First-principles data

According to PBEsol ΔSCF on r2SCAN+rVV10 geometries, a Zr atom (bonded to 4 N, and to Ni of the surface) of intact adsorbed Zr(NMe2)4 on pristine NiAl(110) (coverage 1.08 × 10¹⁴ cm⁻²) (remark: not checked against measurements; less sure for a transition metal in a compound) has a core-level Zr 3d5/2 binding-energy shift (relative to Zr bonded to 4 N in gaseous Zr(NMe2)4, after adding the adsorbate-free surface's work function) of -0.02 eV.

At the DFT (r2SCAN) level, an In atom (neighbours O at 2.05, 2.07, 2.17, 2.27 and 2.42 Å; nearest metal Zn at 3.10 Å; 3.54 Å from the defect) at an O vacancy (charge +2; the missing O was bonded to 1 In, 1 Ga and 2 Zn; nearest metals Zn at 1.8 Å, In at 2.3 Å, Zn at 2.5 Å, Zn at 3.0 Å and Ga at 3.1 Å) in a-InGaZnO (In:Ga:Zn = 1:1:2) (remark: not checked against measurements; a learned potential made the glass; includes a lasting rearrangement of the glass; without the cell's charged background, about 0.2 eV higher per unit of positive charge; with the core hole its sign may differ) shows an initial-state ΔBE(In 1s) vs. the In mean in the defect-free film of 0.29 eV and a defect-induced initial-state shift in the In 1s binding energy of the same atom of 0.40 eV.